monoclinic Cu₂CdGeTe₂Se₂ (space group C2, #5) by HSE06 with spin-orbit coupling where it matters, averaged at 300 K, over all directions => ⟨m_h*⟩ (HSE06) 0.46 m0
tetragonal BaPtSi₃ (space group I4mm, #107) by r2SCAN => average energy of a set of vacancies 1.32 eV
monoclinic La₃Pt₈Ga₃ (space group C2/m, #12) by r2SCAN => mass per unit volume 13.26 g/cc, formation energy ΔE_cp relative to the most competing phases -5 meV per atom, E_coh 5.76 eV atom⁻¹, DOS(E_F) 0.32 per eV per atom
Ag2SeO4 (space group Fddd) by HSE06 => theoretical energy gap 2.2 eV